Calculated properties

[DFT-HSE06] 4H-SiC, As-Cl pair (AsSi–ClC), 4H polytype, charge +1, spin 1/2, on the hexagonal site of C and the hexagonal site of Si, about Cs symmetry, nucleus: Cl with 3 Si at 2.20 to 2.45 Å, part of the defect, 2.45 Å from the atom with the most spin: quadrupolar coupling constant CQ of chlorine-35 = 23.2 MHz, asymmetry parameter η = 0.68, Voronoi spin population of the atom = 0.022 electrons, s-orbital spin population in the atom's PAW sphere = 0.007 electrons, p-orbital spin population in the atom's PAW sphere = 0.005 electrons, integrated d spin density inside the atomic PAW sphere = 0.003 electrons
[DFT-HSE06] monoclinic ZrO2, Cl-Ta pair (ClO–TaZr), charge -1, spin 1/2, on the O site with 3 Zr at a mean 2.09 Å, about C1 symmetry, nucleus: Cl with 1 Ta at 2.39 Å, 2 Zr at 2.45 to 2.60 Å and 3 O at 2.62 to 2.73 Å, part of the defect, 2.39 Å from the atom with the most spin (remark: this charge is never the stable one; the sign means little, as η is near 1): quadrupolar coupling constant CQ of chlorine-35 = 12.1 MHz, asymmetry parameter η = 0.90